{"compound": "LiTl₂CuSe₄", "space_group": "#82", "system": "at 300 K", "method": "r2SCAN+rVV10", "cubic forces at classical thermal displacements percent of harmonic": 25, "four phonon percent of heat carrying phonons scattering": 19, "tunnelling percent of conductivity": 2}
{"compound": "wurtzite-stannite Cu₂CdSnS₄", "system": "at 300 K", "method": "r2SCAN", "cubic forces at classical thermal displacements percent of harmonic": 23, "four phonon percent of heat carrying phonons scattering": 22, "tunnelling percent of conductivity": 2}
{"compound": "SrGeO₃", "space_group": "#19", "system": "at 300 K", "method": "r2SCAN", "cubic forces at classical thermal displacements percent of harmonic": 16, "four phonon percent of heat carrying phonons scattering": 13, "tunnelling percent of conductivity": 17}
{"compound": "tetragonal Lu₂Ge₂O₇", "system": "at 600 K", "method": "r2SCAN", "cubic forces at classical thermal displacements percent of harmonic": 20, "four phonon percent of heat carrying phonons scattering": 12, "tunnelling percent of conductivity": 25}
{"compound": "cooperite (PtS)", "system": "at 600 K", "method": "r2SCAN", "cubic forces at classical thermal displacements percent of harmonic": 18, "four phonon percent of heat carrying phonons scattering": 17, "tunnelling percent of conductivity": 0.00}
{"compound": "Ca₂Ru₂O₇", "space_group": "#46", "system": "at 300 K", "method": "r2SCAN", "cubic forces at classical thermal displacements percent of harmonic": 16, "four phonon percent of heat carrying phonons scattering": 23, "tunnelling percent of conductivity": 34}
{"compound": "Sr₃BCNCl₂", "space_group": "#62", "system": "at 300 K", "method": "r2SCAN", "cubic forces at classical thermal displacements percent of harmonic": 18, "four phonon percent of heat carrying phonons scattering": 18, "tunnelling percent of conductivity": 17}
{"compound": "Lu(SeO₃)Cl", "space_group": "#62", "system": "at 600 K", "method": "r2SCAN", "cubic forces at classical thermal displacements percent of harmonic": 22, "four phonon percent of heat carrying phonons scattering": 30, "tunnelling percent of conductivity": 26}
{"compound": "GaO", "space_group": "#92", "system": "at 300 K", "method": "r2SCAN", "cubic forces at classical thermal displacements percent of harmonic": 16, "four phonon percent of heat carrying phonons scattering": 13, "tunnelling percent of conductivity": 4}
{"compound": "Cu₂Cr₃GeS₈", "space_group": "#166", "system": "at 300 K", "method": "r2SCAN", "cubic forces at classical thermal displacements percent of harmonic": 18, "four phonon percent of heat carrying phonons scattering": 6, "tunnelling percent of conductivity": 2}
{"compound": "Al₂(HPO₃)₃", "space_group": "#176", "system": "at 600 K", "method": "r2SCAN", "cubic forces at classical thermal displacements percent of harmonic": 19, "four phonon percent of heat carrying phonons scattering": 31, "tunnelling percent of conductivity": 23}
{"compound": "La7Mo7O30", "space_group": "R-3", "system": "at 300 K", "method": "r2SCAN+U", "cubic forces at classical thermal displacements percent of harmonic": 15, "four phonon percent of heat carrying phonons scattering": 5, "tunnelling percent of conductivity": 24}
{"compound": "ZrSnO₄", "space_group": "#65", "system": "at 600 K", "method": "r2SCAN", "cubic forces at classical thermal displacements percent of harmonic": 19, "four phonon percent of heat carrying phonons scattering": 7, "tunnelling percent of conductivity": 4}
{"compound": "AlCr4Se8", "space_group": "F-43m", "system": "at 600 K", "method": "r2SCAN", "cubic forces at classical thermal displacements percent of harmonic": 26, "four phonon percent of heat carrying phonons scattering": 13, "tunnelling percent of conductivity": 5}
{"compound": "Li₄Ba₃As₄", "space_group": "#71", "system": "at 600 K", "method": "r2SCAN", "cubic forces at classical thermal displacements percent of harmonic": 29, "four phonon percent of heat carrying phonons scattering": 18, "tunnelling percent of conductivity": 19}
{"compound": "monoclinic SiP₂O₇", "system": "at 300 K", "method": "r2SCAN", "cubic forces at classical thermal displacements percent of harmonic": 11, "four phonon percent of heat carrying phonons scattering": 9, "tunnelling percent of conductivity": 12}
{"compound": "InSbS₄", "space_group": "#74", "system": "at 600 K", "method": "r2SCAN", "cubic forces at classical thermal displacements percent of harmonic": 24, "four phonon percent of heat carrying phonons scattering": 8, "tunnelling percent of conductivity": 11}
{"compound": "Ba₇Ti₂Ta₄O₂₁", "space_group": "#166", "system": "at 600 K", "method": "r2SCAN", "cubic forces at classical thermal displacements percent of harmonic": 22, "four phonon percent of heat carrying phonons scattering": 13, "tunnelling percent of conductivity": 36}
{"compound": "Mg2MnSbO6", "space_group": "P1", "system": "at 300 K", "method": "r2SCAN+U", "cubic forces at classical thermal displacements percent of harmonic": 14, "four phonon percent of heat carrying phonons scattering": 4, "tunnelling percent of conductivity": 3}
{"compound": "YScOSe₂", "space_group": "#129", "system": "at 300 K", "method": "r2SCAN", "cubic forces at classical thermal displacements percent of harmonic": 17, "four phonon percent of heat carrying phonons scattering": 12, "tunnelling percent of conductivity": 3}
{"compound": "Ba₆PtRu₂O₁₂Cl₂", "space_group": "#164", "system": "at 300 K", "method": "r2SCAN", "cubic forces at classical thermal displacements percent of harmonic": 16, "four phonon percent of heat carrying phonons scattering": 17, "tunnelling percent of conductivity": 24}
{"compound": "Ag₂Nb₄O₁₁", "space_group": "#9", "system": "at 300 K", "method": "r2SCAN", "cubic forces at classical thermal displacements percent of harmonic": 14, "four phonon percent of heat carrying phonons scattering": 15, "tunnelling percent of conductivity": 67}
{"compound": "ordered ZnSnAs₁.₅P₀.₅", "space_group": "#5", "system": "at 600 K", "method": "r2SCAN+rVV10", "cubic forces at classical thermal displacements percent of harmonic": 25, "four phonon percent of heat carrying phonons scattering": 18, "tunnelling percent of conductivity": 2}
{"compound": "MnGa₂AlS₆", "space_group": "#15", "system": "at 300 K", "method": "r2SCAN", "cubic forces at classical thermal displacements percent of harmonic": 18, "four phonon percent of heat carrying phonons scattering": 11, "tunnelling percent of conductivity": 7}
{"compound": "CsCl-type RhIn", "space_group": "Pm-3m", "system": "at 300 K", "method": "r2SCAN", "cubic forces at classical thermal displacements percent of harmonic": 18, "four phonon percent of heat carrying phonons scattering": 15, "tunnelling percent of conductivity": 1}
{"compound": "CsTbSiS₄", "space_group": "#19", "system": "at 300 K", "method": "r2SCAN+rVV10", "cubic forces at classical thermal displacements percent of harmonic": 17, "four phonon percent of heat carrying phonons scattering": 9, "tunnelling percent of conductivity": 9}
{"compound": "BaGd₂S₄", "space_group": "#62", "system": "at 300 K", "method": "r2SCAN+rVV10", "cubic forces at classical thermal displacements percent of harmonic": 18, "four phonon percent of heat carrying phonons scattering": 5, "tunnelling percent of conductivity": 5}
{"compound": "Mg₂MoO₄(SeO₃)", "space_group": "#4", "system": "at 600 K", "method": "r2SCAN", "cubic forces at classical thermal displacements percent of harmonic": 21, "four phonon percent of heat carrying phonons scattering": 29, "tunnelling percent of conductivity": 49}
{"compound": "defect chalcopyrite CdGa2Te4", "space_group": "I-4", "system": "at 300 K", "method": "r2SCAN+rVV10", "cubic forces at classical thermal displacements percent of harmonic": 19, "four phonon percent of heat carrying phonons scattering": 10, "tunnelling percent of conductivity": 1}
{"compound": "NaPr₂OsO₆", "space_group": "#14", "system": "at 300 K", "method": "r2SCAN", "cubic forces at classical thermal displacements percent of harmonic": 16, "four phonon percent of heat carrying phonons scattering": 6, "tunnelling percent of conductivity": 8}
{"compound": "Ca2BiGaO6", "space_group": "P21/c", "system": "at 300 K", "method": "r2SCAN", "cubic forces at classical thermal displacements percent of harmonic": 17, "four phonon percent of heat carrying phonons scattering": 10, "tunnelling percent of conductivity": 14}
{"compound": "Mn₂VF₆", "space_group": "#136", "system": "at 300 K", "method": "r2SCAN+U", "cubic forces at classical thermal displacements percent of harmonic": 23, "four phonon percent of heat carrying phonons scattering": 15, "tunnelling percent of conductivity": 9}